First-principles data

[r2SCAN] near-interface O vacancy with N incorporated in an amorphous Al2O3/bixbyite In2O3(001) stack, 1.9 Å into the amorphous Al2O3 from interface 1 (remark: one site in one model; the same calculation in HSE06 missed its lab check): +1/0 transition level above the VBM of bixbyite In2O3 = 1.23 eV